According to GGA-PBEsol, a neutral Niᵢ center in trigonal NiNaO₆I (P312) (27-atom simulation cell) has a cell spin magnetic moment of 4 μ_B and a maximum local spin moment of 0.882 μ_B.
At the r²SCAN level, a Sb(Pb) center (site 2 of 2) in rhombohedral ordered PbZr₀.₅Ti₀.₅O₃ (R3m) (1-in-8 replacement) shows a cell spin magnetic moment of 1 μ_B and a maximum local spin moment of 0.182 μ_B.
According to r²SCAN, a neutral Snᵢ center in rhombohedral Pb₃SnS₄ (lead tin sulfide) (R-3m) (32-atom simulation cell) (remark: doubtful) has a cell spin magnetic moment of 0.222 μ_B and a maximum local spin moment of 0.023 μ_B.
At the GGA-PBEsol level, a Be(Ge) center in α-PbO2-type germanium oxide (1-in-16 replacement) shows a cell spin magnetic moment of 2 μ_B and a maximum local spin moment of 0.382 μ_B.
At the HISS level, a neutral O vacancy (next to 1 Ir) in Ba3CaIr2O9 (P-3m1) (30-atom cell) shows a cell spin magnetic moment of 8 μ_B and a maximum local spin moment of 1.219 μ_B.
At the GGA-PBEsol level, an I(Se) center (6-fold site) in orthorhombic SrCaMnSe₃ (strontium calcium manganese selenide) (Cmcm) (1-in-18 replacement) (remark: not the ground state) shows a cell spin magnetic moment of 29 μ_B and a maximum local spin moment of 4.060 μ_B.
At the r²SCAN level, a neutral V(Ga) center (site 2 of 2) in monoclinic CsGaSe₂ (cesium gallium selenide) (C2) (32-atom simulation cell) shows a cell spin magnetic moment of 1 μ_B and a maximum local spin moment of 0.169 μ_B.
At the LDA level, a S(F) center in monoclinic strontium monofluorophosphate (P2₁/c) (1-in-4 replacement) shows a cell spin magnetic moment of 1 μ_B and a maximum local spin moment of 0.429 μ_B.
According to LDA, a neutral Hᵢ center in tetragonal Cs₅HF₄ (I4/m) (30-atom simulation cell) has a cell spin magnetic moment of 1 μ_B and a maximum local spin moment of 0.389 μ_B.
According to GGA-PBEsol, a Pb(Ru) center in tetragonal RuAl₂ intermetallic (I4/mmm) (with 4.17% lead) (remark: doubtful) has a cell spin magnetic moment of 0.000 μ_B.
At the optPBE-vdW level, a Nb(W) center in a sheet of tungsten dioxydifluoride (with 25% niobium) (remark: doubtful: the moment doesn't fit the electron count, so bands are partly filled on this k-mesh) shows a cell spin magnetic moment of 1.125 μ_B and a maximum local spin moment of 0.378 μ_B.
According to GGA-PBEsol, a Sb(P) center in trigonal U₂PN₂ (P-3m1) (1-in-6 replacement) (remark: doubtful) has a cell spin magnetic moment of 10.67 μ_B.